Calculated properties

Formula	Space group	Case	experiment	Method	Remark	Result
As2FeP2Ru3Y2	C2	-	-	DFT (r2SCAN)	-	density of states within about 0.4 eV of the Fermi level 0.393 states/eV per atom; energy of mixing from YRu2AsP and YFe2AsP in the I4mm structure 16.01 meV/atom
CaAuBi2	I4/mmm	(100) surface, 9.4 Å film	-	DFT-PBEsol	-	surface energy 0.60 J/m²
SrAg2GeS4	Pmn21	(110) surface, 10.6 Å film	-	TM	-	ionization potential 5.04 eV
ZrTiSb2	P21	(001) surface, 11.0 Å film	-	r2SCAN+SOC	-	density of states within about 0.2 eV of the Fermi level 0.557 states/eV per atom
Sn4Ti5	P63/mcm	-	-	hybrid DFT (HSE06)	-	density of states within about 0.4 eV of the Fermi level 0.523 states/eV per atom
GeHfNi	Pnma	(010) surface plane, 7.7-Å-thick slab	-	DFT-PBEsol	-	work function 4.41 eV
L21 Co2FeGe	-	-	-	TM	doubtful	spin polarisation near the Fermi level -59.52 %
AgMg5Rh	P4/mmm	Ru replacing Rh (Ru_Rh), 1 out of 4	-	optB86b-vdW	doubtful: it includes the strain energy of another functional's geometry	substitution energy 1.36 eV
silver antimony ditelluride	C2/m	-	AgSbTe2 (Fm-3m): formation enthalpy = -44.5 kJ/mol (298 K, EMF)	DFT (r2SCAN)	-	formation energy -0.10 eV per atom
Be2Hg3Te10Zn5	Pm	-	-	PET-OMAD-S (machine-learned potential)	-	volume 28.7 Å³ per atom
Pd3As2	Ibam	-	-	DFT-PBEsol	-	lowest optical phonon at the zone centre (negative if imaginary) 56.12 cm⁻¹
pyrite-type platinic oxide	-	(001) surface plane, 4.9-Å-thick slab	-	DFT (r2SCAN)	-	work function 6.70 eV